Computed values

1. CuAg₄Al₄ (space group I4/mmm): EAM (force field) elastic-constant Debye temperature T_D 303.1 K
2. Sr₃EuMg₄Bi₈ (space group Amm2): HSEsol theoretical VBM–CBM gap 0.0 eV
3. CaTiF6 (space group R-3), V substituting for Ti, 1 in 4: PBEsol+U theoretical maximum gap around the Fermi energy 2.921 eV, theoretical energy gap between occupied and unoccupied states 0.000 eV
4. SrNi₃Ge₂ (space group P6₃/mmc), (101̄0)-oriented surface, thickness t = 6.9 Å: r2SCAN vacuum work function 4.2 eV
5. Bi₆Sb₄SeS (space group C2/m): SOGGA near-Fermi-level density of states (DOS, window half-width ≈ 0.4 eV) 0.444 states/eV per atom
6. HfZr₂ (space group P6/mmm), (101̄0)-oriented surface, thickness t = 4.3 Å: r2SCAN+D3(BJ)-ATM vacuum work function 3.4 eV
7. NaSrGaF6 (space group P312): MVS theoretical maximum gap around the Fermi energy 7.647 eV, theoretical energy gap between occupied and unoccupied states 7.647 eV
8. In₃Ga₅P₂As₆ (space group P1): r2SCAN+rVV10 theoretical maximum gap around the Fermi energy 0.520 eV, theoretical energy gap between occupied and unoccupied states 0.520 eV
9. MgLa₂Rh₃Ge₄ (space group P4̄m2), neutral Rh-on-Ge antisite defect (site 1 of 3), 30 atoms per supercell: HISS near-Fermi-level density of states (DOS, window half-width ≈ 0.4 eV) 0.460 states/eV per atom
10. LiLuNiGe (space group F4̄3m), (110)-oriented surface, thickness t = 8.7 Å: PET-OMat-S (machine-learned potential) surface energy 0.8 J/m^2
11. Sr2AgAuBi2 (space group P-4m2): HSE06 V/N 30 Å³/atom
12. LiCu2AgZrSe4 (space group P-42m): PBEsol CBM effective mass 0.27 mₑ